DFT results

Task: estimate the PBEsol+DMFT result for a neutral Cu vacancy in MnCu3Te4 in P-43m (32-atom cell).
Answer: largest local d moment surviving at long times in the paramagnet 3.207 μ_B and largest instantaneous d-shell magnetic moment 3.462 μ_B

Task: estimate the OFR2 result for Mg-site In (In_{Mg}) in As4Cu2Mg2Sr3 in P-3m1 (In doping level: 25%).
Answer: calculated gap between the highest occupied and lowest unoccupied levels 0.000 eV

Q: What does DFT (PBEsol) give for Sr2Zn3 in Cmce?
A: The Debye temperature from elastic constants is 210.4 K.

Task: estimate the r2SCAN meta-GGA result for Sb-site Se (Se_{Sb}) (site 2 of 4) in Al2GaPSb2 in P1 (substitution level 1/8).
Answer: unit-cell parameter a 4.201 Å, b-axis length 7.224 Å, unit cell dimension c 11.00 Å, mean dopant-site bond length (CN = 4) 2.589 Å and change in average atomic volume -1.414 %